Calculated properties

Fr2NiF6 in Fm-3m, neutral H interstitial, 36-atom cell, from the pure elements
functional: DFT (PBEsol)
remark: doubtful: the cell's symmetry or starting geometry may have kept it from a lower structure
E_form: 2.20 eV

Rb2CaZn2S4 in #12, neutral rubidium self-interstitial (Rb_i), 36-atom cell, from the pure elements
functional: HSE06 hybrid DFT
remark: doubtful: it includes the strain energy of another functional's geometry
E_form: 2.95 eV

CaLaPd5As2 in #123, neutral palladium vacancy (VPd) (12-fold site), 36-atom cell, from the pure elements
functional: MACE-MPA-0 (machine-learned potential)
E_form: 0.57 eV

bismuth oxide in #60, neutral helium at an interstitial site (He_i), 40-atom cell, Bi-rich
functional: HSE06 hybrid DFT
remark: doubtful: it includes the strain energy of another functional's geometry
E_form: 0.76 eV

Ti4NbAl5 in Cm, neutral Nb interstitial, 30-atom cell, from the pure elements
functional: vdW-DF2
remark: doubtful: it includes the strain energy of another functional's geometry
E_form: 3.06 eV

ordered GaP0.25As0.5Sb0.25 in #38, neutral gallium vacancy (VGa) (next to 2 As, 1 P and 1 Sb), 32-atom cell, from the pure elements
functional: PET-OMat-S (machine-learned potential)
E_form: 2.31 eV

ordered Ga0.2Al0.8P0.8As0.2 in #8, neutral aluminum antisite on the phosphorus site (AlP) (site 2 of 4), 30-atom cell, from the pure elements
functional: HSE06 hybrid DFT
remark: doubtful: it includes the strain energy of another functional's geometry
E_form: 4.81 eV

ScZr6N8 in #225, neutral nitrogen self-interstitial (N_i), 30-atom cell, from the pure elements
functional: MS-PBEl
remark: doubtful: it includes the strain energy of another functional's geometry
E_form: 3.51 eV